Calculated properties

* P in a void on the film side of the a-Ti0.50Si0.50/Si interface (sample 23, site 2, coordinated by 3 Ti and 5 Si): r2SCAN (VASP, unrelaxed, k points: 4) segregation energy relative to the bulk 2.35 eV, electron SBH shift 0.014 eV
* Ru (10-14) grain boundary (structure 2): LDA (CP2K, unrelaxed, basis: double-ζ polarised, grid ry: 600, mesh ang: 28, reach ang: 12, transmission mesh ang: 130) RA product 0.51 fΩ m²
* oxygen adlayer on a Pd(111) slab strained by -3%: r2SCAN (our DFT code, k points: 12) adsorption energy of oxygen at a coverage of 1/4 ML -1.22 eV, differential adsorption energy of oxygen on going from 1/4 to 1/2 monolayer -0.44 eV
* O2 on a clean Rh monolayer on Pt(111): r2SCAN (VASP, free layers: 2, k points: 12, layers: 4) dissociation barrier of O2 0.00 eV, dissociative ΔE_ads of O2 -5.07 eV, work function before O2 adsorption 5.19 eV
* arsenic impurity occupying silicon site 4 in plane 4, surrounded by 4 Si, at an amorphous Ti0.50Si0.50 contact on silicon (sample 14): r²SCAN extra volume due to the impurity atom 3.57 Å^3, residual energy E_res after removing the dopant 0.00033 eV, unsigned residual change in volume following dopant removal 0.082 Å^3
* Ru (10-12) grain boundary with C at interstitial site 1: r²SCAN ΔE_seg per defect -0.27 eV, grain boundary energy 0.75 J m-2, excess volume ΔV/A 0.449 Å, RA product 0.723 fΩ m²
* Ru (10-14) grain boundary with O at interstitial site 1: r2SCAN (our DFT code, on a learned potential's structure, grain ang: 14, mesh ang: 32, relaxed ang: 10) ΔE_seg per defect -2.47 eV
* Ga for Si in the film (site 1, with 2 Ti and 2 Si as neighbours) at a contact of amorphous Ti0.50Si0.50 on Si, wide sample 9: r²SCAN extra volume due to the impurity atom 2.55 Å^3, residual energy E_res after removing the dopant 0.00062 eV, unsigned residual change in volume following dopant removal 0.12 Å^3
* Sb hopping along O-Si⁴⁺-O in amorphous SiO2 with an oxygen vacancy (around 105: Si-O-Si 144° and 167°): r2SCAN (CP2K, relaxed, mesh: 1, repeats: 2x2x1, spin orbit: False) ΔE of the hop 0.510 eV
* B for Si in plane 2 (site 2, with 4 Si as neighbours) at a contact of amorphous Ni0.50Si0.50 on Si, sample 3: r2SCAN (VASP, relaxed, k points: 4) segregation energy relative to the bulk -0.16 eV, electron SBH shift 0.258 eV, extra volume due to the impurity atom -13.6 Å^3
* B dopant occupying Si site 3 in plane 1 of an amorphous Ti0.50Si0.50 contact to Si (4 Ti and 2 Si nearest neighbors, sample 7): r²SCAN extra volume due to the impurity atom -8.24 Å^3, residual energy E_res after removing the dopant 0.0013 eV, unsigned residual change in volume following dopant removal 0.021 Å^3
* O_ads on Os/Ir(111) capped with one monolayer of Al (strain = +1%): PET-MAD (a learned potential) adsorption energy of oxygen at a coverage of 1/4 ML -5.40 eV, differential adsorption energy of oxygen on going from 1/4 to 1/2 monolayer -5.48 eV, differential O adsorption energy from 1/2 to 1 ML -6.19 eV, ν_⊥(O) at 1/4 ML 475 cm⁻¹
* oxygen on Rh(111) at +1.5% strain: BEEF-vdW (VASP, free layers: 2, k points: 12, layers: 7) adsorption energy of oxygen at a coverage of 1/4 ML -1.87 eV
* a Σ5(310) grain boundary in Mo with O in hole 1, in a 2-fold cell: HSE06 (VASP, on a learned potential's structure, coarse mesh) ΔE_seg per defect -2.37 eV, grain boundary energy 0.8 J m-2
* Ga_Si at the a-Ti0.33(Si,Ge)0.67/Si0.5Ge0.5 contact (sample 3, plane 1, site 1, neighbours: 1 Ge, 3 Si): r2SCAN (VASP, relaxed, k points: 4) segregation energy relative to the bulk -0.23 eV, electron SBH shift 0.352 eV, extra volume due to the impurity atom 0.921 Å^3
* surface oxygen on a monolayer Rh film on Ru(0001) after 30 × 10⁻⁶ Torr·s of O2 at 200 K: BEEF-vdW (VASP, hop ceiling: 10) adsorption energy E_ads of the final O adatoms -1.59 eV, average adsorption energy per O atom -1.65 eV
* wide sample 3 of the Si0.5Ge0.5/amorphous Ti0.50(Si,Ge)0.50 interface with S in place of Si at site 3 of layer 4 (surrounded by 2 Ge and 2 Si): HSE06 (VASP, unrelaxed) segregation energy relative to the bulk -1.03 eV, electron SBH shift -0.584 eV
* S hop along Si2+–O–Si4+ (Si(110)/SiO2 interface, model A, crossing 27, θ(Si–O–Si) = 149°): PET-MAD (a learned potential) migration barrier 1.30 eV
* a-SiO2 model A at +2.0% applied strain with Ca migrating along O-Si(IV)-O around site 125 (Si-O-Si = 156° and 133°): r2SCAN (CP2K, on a learned potential's structure) E_form vs. the atom in crystalline Si -1.67 eV
* H3C–SiH3 bond insertion by SiH2: MP2 (Psi4, basis: jun-cc-pV(Q+d)Z) energy barrier of the insertion reaction 36.69 kJ mol⁻¹
* F jumping along the 135° Si(II)–O–Si(III) linkage (no. 8) in Si(110)/SiO2 interface model C with total charge -1: HSE06 (CP2K, on a learned potential's structure) migration barrier 1.51 eV
* a Σ11(113) grain boundary in Rh with B in hole 1: r2SCAN (our DFT code, on a learned potential's structure, mesh ang: 28, transmission mesh ang: 130) RA product 0.351 fΩ m²
* substitutional P on Si site 3 (4 Ti and 2 Si neighbors) in layer 1 of the a-Ti0.50(Si,Ge)0.50/Si0.5Ge0.5 interface (sample 6): HSE06 (VASP, unrelaxed, k points: 2) segregation energy relative to the bulk -1.51 eV, electron SBH shift -0.082 eV
* Σ13(134) boundary in iridium with carbon occupying interstice 3 and with fluorine and nitrogen replacing the host atoms at the loose and tight sites respectively: r2SCAN+rVV10 (our DFT code, on a learned potential's structure, grain ang: 10, mesh ang: 24) ΔE_seg per defect -1.37 eV, grain boundary energy 0.28 J m-2
* Σ5(310) symmetric tilt grain boundary in Ir with S on the large-volume substitutional site: r2SCAN (VASP, on a learned potential's structure, cutoff ev: 450, mesh ang: 32) ΔE_seg per defect -2.22 eV
* antimony impurity occupying silicon site 1 in plane 3, surrounded by 4 Si, at an amorphous Pt0.50Si0.50 contact on silicon (sample 4): HSE06+SOC segregation energy relative to the bulk -0.98 eV, electron SBH shift -0.655 eV
* H3C–SiH3 bond insertion by GeH2: MP2 (PySCF, basis: jun-cc-pV(Q+d)Z) energy barrier of the insertion reaction 63.08 kJ mol⁻¹
* oxygen on Ti(0001), after 300 L of O2 at 600 K: kinetic Monte Carlo on the mean of r2SCAN and BEEF-vdW (remark: a bulk oxide is more stable) O_ads coverage 1 ML
* indium impurity occupying silicon site 1 in plane 3, surrounded by 4 Si, at an amorphous Ti0.33Si0.67 contact on silicon (sample 2): r2SCAN (our DFT code, on VASP's structure) segregation energy relative to the bulk -0.4 eV, electron SBH shift 0.302 eV
* P migration along the Si²⁺–O–Si²⁺ path at the Si(110)/SiO2 interface (model A, across 24, Si–O–Si angle of 146°): r2SCAN (VASP, on a learned potential's structure, mesh: 2) E_form vs. the atom in crystalline Si 4.37 eV
* Se for Si in plane 5 (site 8, with 4 Si as neighbours) at a contact of amorphous Ti0.50Si0.50 on Si, wide sample 1: r2SCAN (our DFT code, on VASP's structure, force limit: 0.01) segregation energy relative to the bulk -0.22 eV, electron SBH shift -0.304 eV
* Ge hopping along Si⁰-Si²⁺-O at a Si(001)/SiO2 interface, model A (entry 7: Si-Si 2.40 Å, Si-O-Si 136°): HSE06 E_form vs. the atom in crystalline Si 3.15 eV